{"formula": "a free-standing (001) film of 6 cation layers cut from antipolar orthorhombic (Pbca) Hf0.5Zr0.5O2", "case": "indexed on a 10.0 × 5.2 × 5.1 Å cell, Hf and Zr in alternate planes, bare, doped with 1 Ti for Hf per 53 Å² cell, dopants in the outermost cation layer", "xc": "r2SCAN+rVV10", "remark": "this method missed its lab check", "segregation energy from the film's middle (negative if favorable) [eV per Ti]": -1.077}